Calculations on rhombohedral Sr2SbBr (space group R-3m) with G0W0 from r2SCAN (with r2SCAN's spin-orbit coupling added) yield a minimum vertical band gap from one-shot GW with spin-orbit coupling of 1.85 eV and a theoretical G₀W₀+SOC gap difference E_g(direct) − E_g(fundamental) of 0.00 eV. Calculations on orthorhombic BiAlS3 (space group Ama2) with G0W0 from r2SCAN (with r2SCAN's spin-orbit coupling added) yield a minimum vertical band gap from one-shot GW with spin-orbit coupling of 2.76 eV and a theoretical G₀W₀+SOC gap difference E_g(direct) − E_g(fundamental) of 0.32 eV. With G0W0 from r2SCAN (with r2SCAN's spin-orbit coupling added), we obtain for cubic Rb2PtCl6 (space group Fm-3m) a minimum vertical band gap from one-shot GW with spin-orbit coupling of 4.14 eV and a theoretical G₀W₀+SOC gap difference E_g(direct) − E_g(fundamental) of 0.00 eV. Calculations on Na2LiICl4 (space group C2/m) with G0W0 from r2SCAN (with r2SCAN's spin-orbit coupling added) yield a minimum vertical band gap from one-shot GW with spin-orbit coupling of 3.86 eV and a theoretical G₀W₀+SOC gap difference E_g(direct) − E_g(fundamental) of 0.04 eV. With G0W0 from r2SCAN (with r2SCAN's spin-orbit coupling added), we obtain for rhombohedral Ca2ScNbO6 (space group R3) a minimum vertical band gap from one-shot GW with spin-orbit coupling of 5.77 eV and a theoretical G₀W₀+SOC gap difference E_g(direct) − E_g(fundamental) of 0.06 eV. With G0W0 from r2SCAN (with r2SCAN's spin-orbit coupling added), we obtain for monoclinic AsSeI (space group P21/c) a minimum vertical band gap from one-shot GW with spin-orbit coupling of 2.24 eV and a theoretical G₀W₀+SOC gap difference E_g(direct) − E_g(fundamental) of 0.05 eV. With G0W0 from r2SCAN (with r2SCAN's spin-orbit coupling added), we obtain for tetragonal Na2HgSnS4 (space group I-4) a minimum vertical band gap from one-shot GW with spin-orbit coupling of 3.03 eV and a theoretical G₀W₀+SOC gap difference E_g(direct) − E_g(fundamental) of 0.00 eV. Calculations on orthorhombic NaCa2BiH2 (space group Cmcm) with G0W0 from r2SCAN (with r2SCAN's spin-orbit coupling added) yield a minimum vertical band gap from one-shot GW with spin-orbit coupling of 2.15 eV and a theoretical G₀W₀+SOC gap difference E_g(direct) − E_g(fundamental) of 0.08 eV. Calculations on tetragonal KTl(SeH)2 (space group I4/m) with G0W0 from r2SCAN (with r2SCAN's spin-orbit coupling added) yield a minimum vertical band gap from one-shot GW with spin-orbit coupling of 3.01 eV and a theoretical G₀W₀+SOC gap difference E_g(direct) − E_g(fundamental) of 0.00 eV. With G0W0 from r2SCAN (with r2SCAN's spin-orbit coupling added), we obtain for triclinic PbTiGeO5 (space group P1) a minimum vertical band gap from one-shot GW with spin-orbit coupling of 4.20 eV and a theoretical G₀W₀+SOC gap difference E_g(direct) − E_g(fundamental) of 0.06 eV. Calculations on orthorhombic Li2PdH4 (space group Cmce) with G0W0 from r2SCAN (with r2SCAN's spin-orbit coupling added) yield a minimum vertical band gap from one-shot GW with spin-orbit coupling of 2.11 eV and a theoretical G₀W₀+SOC gap difference E_g(direct) − E_g(fundamental) of 0.27 eV. Calculations on Bi2SiO5 (space group Cmc21) with G0W0 from r2SCAN (with r2SCAN's spin-orbit coupling added) yield a minimum vertical band gap from one-shot GW with spin-orbit coupling of 4.23 eV and a theoretical G₀W₀+SOC gap difference E_g(direct) − E_g(fundamental) of 0.04 eV.